{"compound": "saddle point on the gas-phase oxygen-transfer path from RhCl(PF3)2 + N2O to RhOCl(PF3)2 + N2", "system": "on the triplet surface", "method": "ωB97X-D3(BJ)", "N-O distance (breaking bond) [Å]": 1.24, "N-O Mayer bond order (breaking bond)": 1.31, "Rh-O distance (forming bond) [Å]": 2.21, "Rh-O Mayer bond order (forming bond)": 0.33}